DFT results

Formula  Functional  Remark  κ_AF at room temperature [W/(m·K)]  Coefficient of thermal diffusivity at room temperature [mm²/s]
amorphous SiZrOxNy (Si:Zr = 76:24, O:N = 75:25)  r²SCAN+rVV10  a learned potential made the glass; this method failed its lab check; its conductivities tend to be low  0.816  0.425
amorphous Ge0.24Te0.4Se0.36  r²SCAN+rVV10  a learned potential made the glass; this method failed its lab check; its conductivities tend to be low  0.122  0.102
amorphous Si–C–H (13 at.% Si, 76 at.% C and 11 at.% H, mass density 2.265 g cm⁻³)  r²SCAN+rVV10  a learned potential made the glass; this method failed its lab check; its conductivities tend to be low  1.16  0.639
amorphous Ge0.39Te0.32Se0.29  r²SCAN+rVV10  a learned potential made the glass; this method failed its lab check; its conductivities tend to be low  0.144  0.113
amorphous Ag0.21Ge0.09As0.23Se0.47  r²SCAN+rVV10  a learned potential made the glass; this method failed its lab check; its conductivities tend to be low  0.189  0.118
amorphous Si–H (92.9 at.% Si and 7.1 at.% H, mass density 2.4 g cm⁻³)  r²SCAN+rVV10  a learned potential made the glass; this method failed its lab check; its conductivities tend to be low  0.724  0.408
amorphous Ga0.39Sn0.32In0.29O1.66  r²SCAN+rVV10  a learned potential made the glass; this method failed its lab check; its conductivities tend to be low  0.807  0.322
amorphous Ti64Y36 oxide  r²SCAN+rVV10  a learned potential made the glass; this method failed its lab check; its conductivities tend to be low  1.06  0.411
amorphous B–C–H (11 at.% B, 56 at.% C and 33 at.% H, mass density 2.242 g cm⁻³)  r²SCAN+rVV10  a learned potential made the glass; the glass is under strong stress; this method failed its lab check; its conductivities tend to be low  1.48  0.714
amorphous La0.8Zr0.13Hf0.07O1.6  r²SCAN+rVV10  a learned potential made the glass; this method failed its lab check; its conductivities tend to be low  0.756  0.349
amorphous Si88C7H5 at 2.243 g/cm³  r²SCAN+rVV10  a learned potential made the glass; this method failed its lab check; its conductivities tend to be low  0.724  0.433
amorphous Si15Ge5Se80  r²SCAN+rVV10  a learned potential made the glass; this method failed its lab check; its conductivities tend to be low  0.124  0.101